DFT results

- Gd1 K1 S2 (space group #166), at 300 K: r2SCAN+rVV10 lattice thermal conductivity 5.0 W/m·K, lattice thermal conductivity κ<sub>l</sub> in the absence of isotopic disorder 5.1 W/m·K, lattice thermal conductivity at a crystallite size of 100 nm 3.5 W/m·K, lattice thermal diffusivity 3.3 mm²/s, volumetric specific heat at constant volume 1.49 MJ/(m³ K), anharmonic phonon linewidth as a percentage of phonon frequency (weighted by heat capacity) 1.4
- Bi2 Br1 Lu1 O4 (space group #123): r²SCAN ω<sub>max</sub> 594 cm^-1, phonon band center 252 cm^-1, Debye temperature from the mean phonon frequency 484 K, maximum phonon gap width Δω<sub>max</sub> 0 cm^-1, zero-point energy (ZPE) 46.9 meV per atom, constant-volume specific heat (Cv, 298 K) 0.232 J/(g K)
- As2 H1 Li1 Sr3 (space group #62): r²SCAN root-mean-square displacement of Li along one axis at 0 K 0.088 Å, root-mean-square displacement of Sr along one axis at 0 K 0.045 Å, root-mean-square displacement of As along one axis at 0 K 0.045 Å, root-mean-square displacement of H along one axis at 0 K 0.145 Å
- Mn3 O8 Sr2 (space group #12): r2SCAN+U mean force-constant self-term for Sr 145 N/m, mean force-constant self-term for Mn 433 N/m, mean force-constant self-term for O 214 N/m